Q: What does one-shot HSE06 on r2SCAN+rVV10 orbitals and geometries give for a freestanding (101)-oriented tetragonal HfO2 (P42/nmc) thin film with a thickness of 6 cation layers (Miller indices based on a 3.6 × 3.6 × 5.2 Å unit cell, unpassivated, 2 La_Hf + 1 V_O per 45 Å² cell, La in the first subsurface cation layer) (remark: not checked against measurements; the doped film is only metastable)?
A: The solution energy E_sol of La from hexagonal La2O3, with release of monoclinic HfO2 is -0.444 eV per La.